DFT results

formula & space group & system & method & density of states within about 0.4 eV of the Fermi energy [states/eV per atom] \\
\hline
Zr$_4$NbC$_5$ & R$\bar{3}$m, rhombohedral & neutral V$_{\mathrm{C}}$ center (site 2 of 3), periodic cell with 30 atoms & DFT-r2SCAN & 0.234 \\